DFT results

Task: estimate the DFT-LDA result for Ba2CoVO6 (Fm-3m) (remark: doubtful: the run may have ended in a false, metastable or unconverged electronic or spin state).
Answer: computed energy gap 0.0 eV

Task: estimate the DFT-LDA result for BaFeNiP2O8 (R3).
Answer: net magnetic moment μ 0.5 μB/atom

Task: estimate the r2SCAN+D3(BJ) result for Ca2RhPt3Ga4 (P-4m2).
Answer: N(E) within ~0.4 eV of EF 0.374 states/eV per atom

Task: estimate the r2SCAN+D3(BJ) result for an isolated sheet of InGaSSe (P3m1) (1 monolayer).
Answer: cleaving energy 0.3 J m⁻²